First-principles data

amorphous InGaZnO4, 14 O atoms (those within 4 Å of the defect) at an O vacancy holding two H (charge 0; as two H on metals; the missing O was bonded to 2 In and 1 Ga; nearest metals In at 2.0 Å, Ga at 2.0 Å, In at 2.9 Å, Ga at 3.6 Å and Ga at 3.9 Å) | DFT (r2SCAN) (remark: not checked against measurements; a learned potential made the glass; includes a lasting rearrangement of the glass) | mean O 1s ΔBE (initial state, same atoms, defective minus defect-free) 0.08 eV
amorphous InZnO_x (In/Zn = 2/1), 96 O atoms, melt-quench model no. 2, without defects | DFT (r2SCAN) (remark: not checked against measurements; a learned potential made the glass) | average initial-state chemical shift in O 1s binding energy for the 9 atoms coordinated to 2 In and 1 Zn, with respect to the mean over all oxygen atoms -0.35 eV | average initial-state chemical shift in O 1s binding energy for the 16 atoms coordinated to 2 In and 2 Zn, with respect to the mean over all oxygen atoms 0.06 eV | mean initial-state 1s binding energy of the 8 O atoms bound to 3 In minus that of all O atoms -0.21 eV | average initial-state chemical shift in O 1s binding energy for the 31 atoms coordinated to 3 In and 1 Zn, with respect to the mean over all oxygen atoms 0.14 eV | mean initial-state 1s binding energy of the 21 O atoms bound to 4 In minus that of all O atoms 0.06 eV | average initial-state chemical shift in O 1s binding energy for the 3 atoms coordinated to 1 In and 2 Zn, with respect to the mean over all oxygen atoms -0.57 eV
amorphous mixed oxide of indium, gallium and zinc in the atomic proportions 2:1:1, 10 non-hydroxyl O atoms (those within 4 Å of the defect) at interstitial H (charge -1; as a hydroxyl; nearest metals Zn at 2.3 Å, In at 2.6 Å, In at 2.7 Å, In at 3.0 Å and In at 3.0 Å) | DFT (r2SCAN) (remark: not checked against measurements; a learned potential made the glass; it may ionize in a larger cell; metals trap two of the electrons, and in HSE06 such forms are almost never as stable as charge +1; without the cell's charged background, about 0.2 eV higher per unit of positive charge) | mean O 1s ΔBE (initial state, same atoms, defective minus defect-free) -0.05 eV
amorphous mixed oxide of indium, gallium and zinc in the atomic proportions 4:1:1, 11 O atoms (those within 4 Å of the defect) at interstitial H (charge -1; as H on metal; nearest metals In at 1.8 Å, In at 2.0 Å, In at 2.4 Å, In at 3.2 Å and In at 3.6 Å) | DFT (r2SCAN) (remark: not checked against measurements; a learned potential made the glass; the structure isn't a minimum in HSE06; usually not the lowest form at this charge; includes a lasting rearrangement of the glass; without the cell's charged background, about 0.2 eV higher per unit of positive charge) | mean O 1s ΔBE (initial state, same atoms, defective minus defect-free) -0.14 eV
amorphous mixed oxide of indium, gallium and zinc in the atomic proportions 5:1:6, 9 O atoms (those within 4 Å of the defect) at an O vacancy holding one H (charge +1; as H on metal; the missing O was bonded to 1 In, 1 Ga and 1 Zn; nearest metals Zn at 1.8 Å, Ga at 2.0 Å, In at 2.7 Å, Zn at 3.3 Å and Zn at 3.4 Å) | DFT (r2SCAN) (remark: not checked against measurements; a learned potential made the glass; without the cell's charged background, about 0.2 eV higher per unit of positive charge) | mean O 1s ΔBE (initial state, same atoms, defective minus defect-free) 0.00 eV
amorphous In-Zn oxide (In:Zn = 1:3), 11 O atoms (those within 4 Å of the defect) at an O vacancy (charge 0; the missing O was bonded to 1 In and 3 Zn; nearest metals Zn at 1.7 Å, In at 1.9 Å, Zn at 1.9 Å, Zn at 2.2 Å and Zn at 3.0 Å) | DFT (r2SCAN) (remark: not checked against measurements; a learned potential made the glass; it may ionize in a larger cell) | mean O 1s ΔBE (initial state, same atoms, defective minus defect-free) -0.06 eV
amorphous mixed oxide of indium, gallium and zinc in the atomic proportions 3:1:1, 13 O atoms (those within 4 Å of the defect) at an O vacancy (charge 0; the missing O was bonded to 3 In and 1 Ga; nearest metals In at 2.1 Å, In at 2.1 Å, Ga at 2.2 Å, In at 2.4 Å and In at 2.6 Å) | DFT (r2SCAN) (remark: not checked against measurements; a learned potential made the glass; it may ionize in a larger cell) | mean O 1s ΔBE (initial state, same atoms, defective minus defect-free) 0.24 eV
amorphous InGaO_x (In/Ga = 1/2), 14 O atoms (those within 4 Å of the defect) at an O vacancy (charge +2; the missing O was bonded to 1 In and 2 Ga; nearest metals Ga at 2.1 Å, In at 2.1 Å, Ga at 2.2 Å, Ga at 2.6 Å and Ga at 3.4 Å) | DFT (r2SCAN) (remark: not checked against measurements; a learned potential made the glass; includes a lasting rearrangement of the glass; without the cell's charged background, about 0.2 eV higher per unit of positive charge) | mean O 1s ΔBE (initial state, same atoms, defective minus defect-free) 0.24 eV
amorphous mixed oxide of indium, gallium and zinc in the atomic proportions 4:2:3, 96 O atoms, melt-quench model no. 3, without defects | DFT (r2SCAN) (remark: not checked against measurements; a learned potential made the glass) | average initial-state O 1s binding energy shift of the 4 atoms coordinated by 1 In, 1 Ga and 2 Zn relative to the overall O average 0.35 eV | average initial-state chemical shift in O 1s binding energy for the 4 atoms coordinated to 1 In and 2 Zn, with respect to the mean over all oxygen atoms -0.28 eV
amorphous mixed oxide of indium, gallium and zinc in the atomic proportions 2:1:2, 11 O atoms (those within 4 Å of the defect) at an O vacancy (charge +2; the missing O was bonded to 2 In, 1 Ga and 1 Zn; nearest metals Ga at 2.1 Å, Zn at 2.4 Å, In at 2.4 Å, In at 2.6 Å and Ga at 3.2 Å) | DFT (r2SCAN) (remark: not checked against measurements; a learned potential made the glass; without the cell's charged background, about 0.2 eV higher per unit of positive charge) | mean O 1s ΔBE (initial state, same atoms, defective minus defect-free) 0.26 eV